Computed values

KCuP2S6 (P1) / r²SCAN+rVV10 / magnetic moment 0.00 μB per atom